Calculated properties

Q: What does r2SCAN meta-GGA give for dissolved Cd in WN (space group Pm-3m) (rich limits set by the pure elements or spontaneous vacancies, ignoring other compounds) (remark: not checked against measurements)?
A: The equilibrium activation energy of diffusion as an interstitial, from its most stable site (W-rich) is 5.27 eV and the equilibrium activation energy of diffusion as an interstitial, from its most stable site (N-rich) is 6.23 eV.

Q: What does r2SCAN meta-GGA give for V impurity in orthorhombic zirconium disilicide (space group Cmcm) (Δμi ≤ 0 and vacancy E_f ≥ 0 as the only bounds on the rich limits, no limits from other compounds) (remark: not checked against measurements)?
A: The equilibrium activation energy of diffusion as an interstitial, from its most stable site (Zr-rich) is 3.57 eV and the equilibrium activation energy of diffusion as an interstitial, from its most stable site (Si-rich) is 3.80 eV.

Q: What does PBEsol on r2SCAN geometries give for Cr impurity in tetragonal tantalum (space group P4₂/mnm) (remark: the same calculation in r2SCAN missed its lab check)?
A: The equilibrium activation energy of diffusion as an interstitial, from its most stable site is 3.57 eV.

Task: estimate the PBEsol on r2SCAN geometries result for Au impurity in tetragonal Nb₄N₃ (space group I4/mmm) (Δμi ≤ 0 and vacancy E_f ≥ 0 as the only bounds on the rich limits, no limits from other compounds) (remark: not checked against measurements).
Answer: equilibrium activation energy of diffusion as an interstitial, from its most stable site (Nb-rich) 4.83 eV and equilibrium activation energy of diffusion as an interstitial, from its most stable site (N-rich) 6.86 eV

Q: What does PBEsol on r2SCAN geometries give for Zn impurity in trigonal ditantalum nitride (space group P3̄1m) (Δμi ≤ 0 and vacancy E_f ≥ 0 as the only bounds on the rich limits, no limits from other compounds) (remark: not checked against measurements)?
A: The equilibrium activation energy of diffusion as an interstitial, from its most stable site (Ta-rich) is 4.53 eV and the equilibrium activation energy of diffusion as an interstitial, from its most stable site (N-rich) is 6.12 eV.

Q: What does PBEsol on r2SCAN geometries give for Pd impurity in orthorhombic rhodium silicide (space group Pnma) (Δμi ≤ 0 and vacancy E_f ≥ 0 as the only bounds on the rich limits, no limits from other compounds) (remark: not checked against measurements)?
A: The equilibrium activation energy of diffusion as an interstitial, from its most stable site (Rh-rich) is 3.01 eV and the equilibrium activation energy of diffusion as an interstitial, from its most stable site (Si-rich) is 4.78 eV.

Q: What does optB86b-vdW on r2SCAN geometries give for Ag impurity in hexagonal hafnium diboride (space group P6/mmm) (Δμi ≤ 0 and vacancy E_f ≥ 0 as the only bounds on the rich limits, no limits from other compounds) (remark: not checked against measurements; may not be converged with the cell's size; this route is in doubt)?
A: The equilibrium activation energy of diffusion as an interstitial, from its most stable site (Hf-rich) is 10.04 eV and the equilibrium activation energy of diffusion as an interstitial, from its most stable site (B-rich) is 11.60 eV.

Task: estimate the r2SCAN meta-GGA result for dissolved Nb in ZrB2 (space group P6/mmm) (rich limits set by the pure elements or spontaneous vacancies, ignoring other compounds) (remark: not checked against measurements; may not be converged with the cell's size; this route is in doubt).
Answer: equilibrium activation energy of diffusion as an interstitial, from its most stable site (Zr-rich) 13.77 eV and equilibrium activation energy of diffusion as an interstitial, from its most stable site (B-rich) 16.97 eV

Q: What does optB86b-vdW on r2SCAN geometries give for Ge impurity in cubic trimolybdenum silicide (space group Pm3̄n) (Δμi ≤ 0 and vacancy E_f ≥ 0 as the only bounds on the rich limits, no limits from other compounds) (remark: not checked against measurements; this route is in doubt)?
A: The equilibrium activation energy of diffusion as an interstitial, from its most stable site (Mo-rich) is 7.89 eV and the equilibrium activation energy of diffusion as an interstitial, from its most stable site (Si-rich) is 6.67 eV.

Task: estimate the optB86b-vdW on r2SCAN geometries result for Fe impurity in hexagonal tantalum nitride (space group P6̄m2) (Δμi ≤ 0 and vacancy E_f ≥ 0 as the only bounds on the rich limits, no limits from other compounds) (remark: not checked against measurements; this route is in doubt).
Answer: equilibrium activation energy of diffusion as an interstitial, from its most stable site (Ta-rich) 7.89 eV and equilibrium activation energy of diffusion as an interstitial, from its most stable site (N-rich) 10.56 eV

Task: estimate the optB86b-vdW on r2SCAN geometries result for Co impurity in cubic nickel disilicide (space group Fm3̄m) (Δμi ≤ 0 and vacancy E_f ≥ 0 as the only bounds on the rich limits, no limits from other compounds) (remark: not checked against measurements).
Answer: equilibrium activation energy of diffusion as an interstitial, from its most stable site (Ni-rich) 3.45 eV and equilibrium activation energy of diffusion as an interstitial, from its most stable site (Si-rich) 4.41 eV

Task: estimate the PBEsol on r2SCAN geometries result for Pd impurity in hexagonal zirconium (space group P6₃/mmc) (remark: the same calculation in r2SCAN missed its lab check).
Answer: equilibrium activation energy of diffusion as an interstitial, from its most stable site 1.63 eV

Q: What does optB86b-vdW on r2SCAN geometries give for Be impurity in orthorhombic nickel monosilicide (space group Pnma) (Δμi ≤ 0 and vacancy E_f ≥ 0 as the only bounds on the rich limits, no limits from other compounds) (remark: not checked against measurements)?
A: The equilibrium activation energy of diffusion as an interstitial, from its most stable site (Ni-rich) is 3.20 eV and the equilibrium activation energy of diffusion as an interstitial, from its most stable site (Si-rich) is 2.22 eV.

Task: estimate the PBEsol on r2SCAN geometries result for Nb impurity in cubic trinickel silicide (space group Pm3̄m) (Δμi ≤ 0 and vacancy E_f ≥ 0 as the only bounds on the rich limits, no limits from other compounds) (remark: not checked against measurements; a lower, disordered structure isn't counted; this route is in doubt).
Answer: equilibrium activation energy of diffusion as an interstitial, from its most stable site (Ni-rich) 7.14 eV and equilibrium activation energy of diffusion as an interstitial, from its most stable site (Si-rich) 5.65 eV